crystal	symmetry	system	functional	remark	result
orthorhombic palladium monosilicide	Pnma	free-standing (010) slab, 0.86 nm thick,, conduction along [100] at 300 K, 5 atomic planes thick	DFT (r2SCAN)	not checked against measurements	width-normalised Sharvin conductance GSh/W 5.58 G₀/nm; area-normalized ballistic conductance 0.501 ×10¹⁵ S/m²; ballistic conductance per unit area relative to bulk 0.828; σ/σ_bulk in the constant relaxation time approximation with τ = τ_bulk 0.407
BP (F-43m) with C on 6.25% of the B sites (2.7×10²¹ cm⁻³)	-	periodic array of neutral dopants, at the undoped r2SCAN lattice, no spin-orbit coupling	TASK on r2SCAN geometries	not checked against measurements	free-electron count per dopant 1
amorphous In-Zn oxide (In:Zn = 1:1)	-	O atom (bonded to 4 Zn; 3.04 Å from the defect) at an O vacancy holding one H (charge -1; as H on metal; the missing O was bonded to 1 In and 2 Zn; nearest metals Zn at 1.7 Å, Zn at 1.9 Å, In at 2.1 Å, Zn at 3.3 Å and Zn at 3.5 Å)	DFT (r2SCAN)	such values missed their lab check; a learned potential made the glass; it may ionize in a larger cell; metals trap two of the electrons, and in HSE06 such forms are almost never as stable as charge +1; the sign means little, as η is near 1	¹⁷O quadrupole coupling constant (C_Q) 2.03 MHz; ηQ 0.96
pristine MgO(100)	-	band of the symmetric N-C stretch of CH3 bonded to N (one mode per cell) at the reacting site after the step SiMe3(NMe2) → SiMe3* + NMe2*, slab model with a cell area of 1.4 nm²	HSE06-D3(BJ)	such values missed their lab check in r2SCAN+rVV10; the product may have lower forms	harmonic vibrational frequency 978 cm-1
TiO2	P42/mnm	(101) surface, rutile-type structure, 17.4 Å slab, relaxed in the 1×1 cell, cut between atomic planes 0.97 Å apart, with O outermost on both sides	DFT (r2SCAN)	may depend on the slab's thickness; may be a surface state	ionization energy from the highest occupied level 6.93 eV
a Ge vacancy near the interface of GeO2 on Ge(001)	-	5.1 Å into the Ge from interface 1, at a site bonded to 4 Ge	hybrid DFT (HSE06)	one site in one model; this method missed its lab check	isotropic Ge-73 hyperfine coupling constant of the atom with the largest spin density, charge state -1 -122.7 MHz
the aqueous cleavage of the Ge-O bond of Ge(GeH3)3-OGeH3 (a cluster model of germanium's native oxide) by HF	-	3 further explicit waters, etchant at 1 mol/L, associative path	ωB97M-V/SMD//B3LYP-D4	this method missed its lab check	relative electronic energy of the pre-reactive complex (separated reactants set to zero) -41.4 kJ/mol; electronic energy of INT (adduct) relative to infinitely separated reactants -49.5 kJ/mol; electronic energy of the post-reaction complex with respect to the separated reactants -52.4 kJ/mol
gas-phase formation of InH3 and BH2CH3 from InH2(CH3) and BH3 via ligand exchange	-	-	PW6B95-D3(BJ)//ωB97X-D3(BJ)	not checked against measurements	ΔH of reaction at 298 K -36.9 kJ/mol
Ge(110) surface with each topmost Ge atom bonded to one F atom	-	etch step (*Ge)(*GeF)2GeF + HCl(g) → (*Ge)(*GeF)GeClF + *GeHF (HCl breaking the Ge-Ge chain bond), lateral cell size: 1.36 nm²	transition-state theory on RPBE//r2SCAN+rVV10	r2SCAN+rVV10 missed its lab check on barriers	log₁₀[r(1 Torr, 25 °C)/s⁻¹] for reaction from the gas phase (r per free site) -30.9; log₁₀[r(1 Torr, 250 °C)/s⁻¹] for reaction from the gas phase (r per free site) -16.5; log₁₀[r(1 Torr, 600 °C)/s⁻¹] for reaction from the gas phase (r per free site) -8.7
subsurface N_i at the Si-terminated MnP-type RhSi(011) surface	-	with b < a < c, 5.1 N/nm² adsorbed layer (4 per cell), its most weakly bound atom at the lowest-energy site 2.15–4.3 Å deep, the rest of the layer staying on the surface	rev-vdW-DF2	-	lowest of the three vibrational frequencies of N (host atoms fixed) 326 cm-1; median of the three nitrogen vibration frequencies in the rigid-lattice approximation 482 cm-1; highest of three vibrational eigenfrequencies with only the N atom free to move 696 cm-1
hydroxylated α-Al2O3(0001) (15.3 bridging OH nm⁻²)	-	reaction O-H* + SiMe2(OMe)2 → O-SiMe2(OMe)* + MeOH (first ligand exchange), computational cell spanning 1.37 nm^2	r2SCAN+rVV10	-	new Si-O bond length in the product 1.62 Å
IrSi	Pnma	Cr migration by the vacancy mechanism, on Ir's site, paired with a vacancy of Ir, axes b < a < c, rich limits set by the pure elements or spontaneous vacancies, ignoring other compounds	RPBE on r2SCAN geometries	the same calculation in r2SCAN missed its lab check; diffusion in real samples may be far faster	Ir-rich activation energy for diffusion via equilibrium vacancies 4.35 eV; Si-rich activation energy for diffusion via equilibrium vacancies 3.02 eV